r2SCAN predicts that a Si dangling bond (backed by two Si and one Ge) with N in place of the Si near the interface of SiO2 on Si0.75Ge0.25(110) strained to Si (0.9 Å into the Si0.75Ge0.25 from interface 2) (remark: one site in one model; not checked against measurements) has a passivation reaction energy (negative if exothermic) exchanging atoms with N2 molecules and Si (Fermi level at mid-gap of Si0.75Ge0.25) of -1.54 eV.